Computed values

With r²SCAN+rVV10, we obtain for CsICl2 (R-3m) an average vibrational frequency of the cesium atoms of 50 1/cm, an average vibrational frequency of the iodine atoms of 87 1/cm and an average vibrational frequency of the chlorine atoms of 143 1/cm.
With r²SCAN + SOC, we obtain for n-type conduction in Sc$_{4}$Ti$_{3}$O$_{12}$ (P1, triclinic) a Seebeck coefficient α for a doping density of 1e+18/cm³ at 600 K of -762 uV/K, a Seebeck coefficient α for a doping density of 1e+19/cm³ at 600 K of -564 uV/K, a Seebeck coefficient α for a doping density of 1e+20/cm³ at 600 K of -366 uV/K and a Seebeck coefficient α for a doping density of 1e+21/cm³ at 600 K of -176 uV/K.
With r2SCAN meta-GGA, we obtain for BaSrCuO$_{3}$ (C2/m, monoclinic) a square root of the per-axis mean-square displacement (MSD) of Ba at 0 K of 0.035 angstrom, a square root of the per-axis mean-square displacement (MSD) of Sr at 0 K of 0.039 angstrom, a square root of the per-axis mean-square displacement (MSD) of Cu at 0 K of 0.039 angstrom and a square root of the per-axis mean-square displacement (MSD) of O at 0 K of 0.060 angstrom.
Calculations on CoO (R-3m) (at 300 K) with r²SCAN+U yield a median mean free path of heat-carrying phonons of 24 nm, a median group velocity of heat-carrying phonons of 3.4 km s⁻¹ and a median relaxation time of heat-carrying phonons of 6.8 ps.
Calculations on AsS$_{2}$ (P$\bar{1}$, triclinic) with r²SCAN + SOC yield a σ/τ (undoped, best-conducting axis, 900 K) of 0.00093 ×10¹⁸ per Ω m s, a second-highest principal conductivity over scattering time at 900 K without doping of 0.00058 ×10¹⁸ per Ω m s and an undoped σ/τ along the least conducting axis at 900 K of 0.00015 ×10¹⁸ per Ω m s.
With r2SCAN meta-GGA, we obtain for La$_{2}$SeSF$_{2}$ (P4mm, tetragonal) a frequency ω of the strongest infrared-active mode of 184 1/cm, an integrated molar absorption coefficient of the strongest IR band of 881 km/mol, a total intensity of the IR-active modes of 2602 km/mol and a highest polar LO phonon frequency of 387 1/cm.
With HSE06 + SOC, we obtain for hole transport in CaO$_{2}$ (Immm, orthorhombic) a Seebeck coefficient α for a doping density of 1e+18/cm³ at 300 K of 603 uV/K, a Seebeck coefficient α for a doping density of 1e+19/cm³ at 300 K of 406 uV/K, a Seebeck coefficient α for a doping density of 1e+20/cm³ at 300 K of 215 uV/K and a Seebeck coefficient α for a doping density of 1e+21/cm³ at 300 K of 76 uV/K.
Calculations on hole transport in Ga$_{2}$GeSe (I$\bar{4}$2d, tetragonal) with r²SCAN + SOC (remark: The undoped crystal's own electrons and holes change the coefficient by 10 μV/K or more up to 10¹⁸ per cm³ at 900 K, and the second set's often at heavier doping and lower temperature too. Those values hang on the gap, and on giving electrons and holes the same relaxation time. r2SCAN usually makes a gap too narrow. HSE06 gives these bands a gap of 1.14 eV) yield a maximum PF/τ at 300 K of 15 ×10¹⁰ W/(m K² s), a maximum PF/τ at 600 K of 46 ×10¹⁰ W/(m K² s) and a maximum PF/τ at 900 K of 76 ×10¹⁰ W/(m K² s).
With r2SCAN meta-GGA, we obtain for Cs2NaGaF6 (R-3m) (at 300 K) a single-grain lattice thermal conductivity κ$_{l}$ (a axis, 100 nm grain) of 1.0 W/mK, a lattice thermal conductivity along the b axis within a single 100 nm grain of 1.0 W/mK and an intragrain lattice thermal conductivity along c for a grain size of 100 nm of 0.89 W/mK.
Calculations on CaGeF (R$\bar{3}$m, rhombohedral) with r2SCAN meta-GGA yield a square root of the per-axis mean-square displacement (MSD) of Ca at 0 K of 0.052 angstrom, a square root of the per-axis mean-square displacement (MSD) of Ge at 0 K of 0.041 angstrom and a square root of the per-axis mean-square displacement (MSD) of F at 0 K of 0.065 angstrom.
With r2SCAN meta-GGA, we obtain for Mg$_{7}$SiN$_{6}$ (Ibam, orthorhombic) (at 600 K) a κ$_{lat}$ (a axis) of 4.6 W/mK, a lattice thermal conductivity κ$_{l}$ in the b direction of 4.5 W/mK and a lattice thermal conductivity κ$_{l}$ in the c direction of 3.9 W/mK.
Calculations on CuCrZrS$_{4}$ (Cm, monoclinic) (at 300 K) with r2SCAN meta-GGA yield a third- to second-order force ratio F$_{3}$/F$_{2}$ in percent at classical thermal displacements of 20, a percentage of the inverse lifetime of heat-carrying phonons due to four-phonon collisions of 13 and an off-diagonal contribution to lattice thermal conductivity in percent of 6.
Calculations on ε-Ag$_{2}$V$_{4}$O$_{11}$ (C2/m, monoclinic) (at 300 K) with r2SCAN meta-GGA yield a single-grain lattice thermal conductivity κ$_{l}$ (a axis, 100 nm grain) of 1.0 W/mK, a lattice thermal conductivity along the b axis within a single 100 nm grain of 2.9 W/mK and an intragrain lattice thermal conductivity along c for a grain size of 100 nm of 1.0 W/mK.
Calculations on YSiF$_{7}$ (P2$_{1}$, monoclinic) (at 600 K) with r2SCAN meta-GGA yield a frequency below which phonons contribute 50% of κ$_{L}$ of 79 1/cm and a frequency below which phonons contribute 90% of κ$_{L}$ of 527 1/cm.
With r2SCAN meta-GGA, we obtain for ScP3O9 (Cc) a relative change in cell parameter a (%) for a relative volume change of 1% of 0.31, a percent change in lattice parameter b per 1% change in volume of 0.24 and a percent change in lattice parameter c per 1% change in volume of 0.30.
With r²SCAN+rVV10, we obtain for Sr$_{5}$Sb$_{3}$ (P6$_{3}$/mcm, hexagonal) (remark: may be too low, without LO-TO splitting) a frequency of the highest phonon mode of 168 1/cm.